Computed values

Crystal; Space group; Method; Volume [Å³/atom]
hafnium zirconium vanadium nitride Hf2ZrVN4; R3m, no. 160; PBEsol; 11
BaSrCo3O5; Imm2; PBEsol; 13
CoPd intermetallic; P-3m1, no. 164; MEAM (force field); 13
RhPdNiAl intermetallic; F-43m, no. 216; SevenNet-l3i5 (machine-learned potential); 14